DFT results

We ran rigid-ion Morse (force field) on Mg2SnGeO6 (Cm) (remark: doubtful: the cell and its end members may not have kept one structure) and found that its ΔH_mix relative to MgGeO3 (Cm) and MgSnO3 (Cm) is -30.00 meV atom⁻¹.